DFT results

YNi3Si2 (C2/m)
functional: r2SCAN
mean interband contribution to Im ε between 800 and 2500 nm: 35.5
average C_abs/V of a small sphere in water (λ = 700–1350 nm): 5.5 μm² per μm³
average C_abs/V of a small sphere in water (λ = 400–700 nm): 19.1 μm² per μm³

Pb4Sb3 (R-3m, No. 166)
functional: rev-vdW-DF2
calculated electronic band gap: 0.00 eV

L21 Pd2MnIn
functional: r2SCAN
atomic volume: 16.2 Å^3/atom

Mg2CoIr5B2 (P4/mbm, No. 127)
functional: r2SCAN
E_f: -0.43 eV/atom

Ba5Si8O21 (Cc, No. 9)
functional: HSE06
calculated electronic band gap: 6.29 eV

ordered Mg0.2Zn0.8Te (I-4, No. 82), temperature: 300
functional: r2SCAN+rVV10
largest eigenvalue of κ_lat (r2SCAN, phonon BTE, T = 300 K): 14.82 W m-1 K-1
lattice contribution to the thermal conductivity at 300 K (directional average, single isotope per element, r2SCAN + BTE): 14.98 W m-1 K-1
4-phonon to total scattering rate ratio for heat-carrying modes (phonon BTE, r2SCAN, 300 K): 20.6 %
thermal-conductivity-weighted median phonon mean free path at 300 K from r2SCAN BTE calculations: 491.8 nm
r2SCAN-BTE κl ∥ a at 300 K: 14.82 W m-1 K-1
b-axis lattice thermal conductivity at 300 K from the Boltzmann transport equation with r2SCAN: 14.82 W m-1 K-1

Ag2HgGeSeS3 (Pmn21), (230) surface
functional: r2SCAN
surface formation energy: 0.24 J m-2

wurtzite ZnTe
functional: HSE06
lattice contribution to the thermal conductivity at 300 K, maximum over all directions (Boltzmann transport, HSE06): 15.43 W m-1 K-1